First-principles data

harmonic transition-state theory on r²SCAN+rVV10//rev-vdW-DF2 gives splitting of CH3C(C)CH* into co-products CH3CC* and CH* on the (10-11) face of ruthenium (remark: the same calculation in rev-vdW-DF2 missed its lab check on barriers) a log10 of the forward rate constant in s⁻¹ (200 °C) of 6.6, a log10 of the forward rate constant in s⁻¹ (300 °C) of 7.7, a log10 of the forward rate constant in s⁻¹ (400 °C) of 8.5 and a log10 of the backward rate constant in s⁻¹ (300 °C, per site at unit coverages) of 0.7.
harmonic transition-state theory on r²SCAN+rVV10//rev-vdW-DF2 predicts that cyclo[CCCH2CH2CCHCH2CH2]* + O* → cyclo[CCCH2CH2CCCH2CH2]* + OH* on Ir(211) (remark: the same calculation in rev-vdW-DF2 missed its lab check on barriers; a much lower path may exist) has a log10 of the forward rate constant in s⁻¹ (200 °C, per site at unit coverages) of -8.8, a log10 of the forward rate constant in s⁻¹ (300 °C, per site at unit coverages) of -5.0, a log10 of the forward rate constant in s⁻¹ (400 °C, per site at unit coverages) of -2.3 and a log10 of the backward rate constant in s⁻¹ (300 °C, per site at unit coverages) of -3.5.
harmonic transition-state theory on optB88-vdW//rev-vdW-DF2 predicts that *CHCCH + *O → *CHCC + *OH on Mo(321) (remark: the same calculation in rev-vdW-DF2 missed its lab check on barriers) has a log10 of the forward rate constant in s⁻¹ (200 °C, per site at unit coverages) of -1.0, a log10 of the forward rate constant in s⁻¹ (300 °C, per site at unit coverages) of 1.5, a log10 of the forward rate constant in s⁻¹ (400 °C, per site at unit coverages) of 3.2 and a log10 of the backward rate constant in s⁻¹ (300 °C, per site at unit coverages) of 3.3.
harmonic transition-state theory on RPBE//rev-vdW-DF2 gives Mo(PF3)6(ads) → Mo(PF3)5(ads) + PF3(ads) on Mo3Si(110) with Si termination (remark: the reactant is unbound in this method, so this means little) a log10 of the forward rate constant in s⁻¹ (200 °C) of -2.7, a log10 of the forward rate constant in s⁻¹ (300 °C) of 0.1 and a log10 of the forward rate constant in s⁻¹ (400 °C) of 2.1.
harmonic transition-state theory on optB88-vdW//rev-vdW-DF2 predicts that the reaction Al(acac)(CH3)* → Al(CH3)* + acac* on Cu(111) (acac: acetylacetonate) (remark: the same calculation in rev-vdW-DF2 missed its lab check on barriers) has a log10 of the forward rate constant in s⁻¹ (200 °C) of -8.1, a log10 of the forward rate constant in s⁻¹ (300 °C) of -4.3, a log10 of the forward rate constant in s⁻¹ (400 °C) of -1.6 and a log10 of the backward rate constant in s⁻¹ (300 °C, per site at unit coverages) of 12.3.
harmonic transition-state theory on rev-vdW-DF2 predicts that *SiCl3 → *SiCl2 + *Cl over Rh(111) (remark: this method missed its lab check on barriers) has a log10 of the forward rate constant in s⁻¹ (200 °C) of 11.3, a log10 of the forward rate constant in s⁻¹ (300 °C) of 11.5, a log10 of the forward rate constant in s⁻¹ (400 °C) of 11.6 and a log10 of the backward rate constant in s⁻¹ (300 °C, per site at unit coverages) of 5.3.
harmonic transition-state theory on optB88-vdW//rev-vdW-DF2 predicts that the reaction acac* → CH3C(CH)O* + CH3CO* on Ni/Si-terminated NiSi(111) (acac: acetylacetonate) (remark: the same calculation in rev-vdW-DF2 missed its lab check on barriers; the barrier may be too low, as DFT didn't follow the whole path) has a log10 of the forward rate constant in s⁻¹ (200 °C) of 6.3, a log10 of the forward rate constant in s⁻¹ (300 °C) of 7.5, a log10 of the forward rate constant in s⁻¹ (400 °C) of 8.4 and a log10 of the backward rate constant in s⁻¹ (300 °C, per site at unit coverages) of 2.5.
harmonic transition-state theory on RPBE//rev-vdW-DF2 predicts that CH3N(CH3)NH* dissociation into N(CH3)2* + NH* on the nitrogen-terminated (10-11) surface of ε-TaN has a log10 of the forward rate constant in s⁻¹ (200 °C) of 13.0, a log10 of the forward rate constant in s⁻¹ (300 °C) of 13.1, a log10 of the forward rate constant in s⁻¹ (400 °C) of 13.1 and a log10 of the backward rate constant in s⁻¹ (300 °C, per site at unit coverages) of -13.0.
harmonic transition-state theory on RPBE//rev-vdW-DF2 predicts that Al(N(CH3)2)3* + IrCl(CO)3* → Al(N(CH3)2)3Cl* + Ir(CO)3* on the Al/Ir-terminated IrAl(110) surface (remark: a much lower path may exist) has a log10 of the forward rate constant in s⁻¹ (200 °C, per site at unit coverages) of -6.8, a log10 of the forward rate constant in s⁻¹ (300 °C, per site at unit coverages) of -3.6, a log10 of the forward rate constant in s⁻¹ (400 °C, per site at unit coverages) of -1.4 and a log10 of the backward rate constant in s⁻¹ (300 °C, per site at unit coverages) of -4.3.
harmonic transition-state theory on optB88-vdW//rev-vdW-DF2 gives the decomposition step of surface-bound cyclic CH2CH2CH2CH2CH2CH2 to cyclic CH2CH2CH2CH2CH2CH plus adsorbed H on Ni(111) (remark: the same calculation in rev-vdW-DF2 missed its lab check on barriers) a log10 of the forward rate constant in s⁻¹ (200 °C) of 4.7, a log10 of the forward rate constant in s⁻¹ (300 °C) of 6.1, a log10 of the forward rate constant in s⁻¹ (400 °C) of 7.0, a log10 of the backward rate constant in s⁻¹ (300 °C, per site at unit coverages) of 8.7 and a log10 of the reaction probability per collision from the gas (300 °C) of -2.9.